## WO2IBr (Cc)
r²SCAN+rVV10 shifted to the HSE06 gap results
index of refraction for 589 nm light polarized perpendicular to the bc-plane: 3.05
refractive index along the b axis at 589 nm: 3.19
refractive index along the c axis at 589 nm: 3.85

## SrAg₂RuCl₈ (P-1)
r²SCAN+rVV10 shifted to the HSE06 gap results
n(589 nm) at 22° from c: 1.75
real part of the refractive index at 589 nm with the electric field 32° off the b axis: 1.94
refractive index at 589 nm in a direction 23° from the a axis: 2.32

## Sr₂Sb₂Se₅ (Ima2)
r²SCAN+rVV10 shifted to the HSE06 gap results
refractive index n along [100] at λ = 589 nm: 3.88
refractive index along the b axis at 589 nm: 2.77
refractive index along the c axis at 589 nm: 2.58

## Co₂V₃W(PO₄)₆ (P1)
r²SCAN+U shifted to the HSE06 gap results
n(589 nm) at 29° from c: 1.90
refractive index at 589 nm in a direction 10° from the a axis: 1.94
real part of the refractive index at 589 nm with the electric field 47° off the b axis: 2.03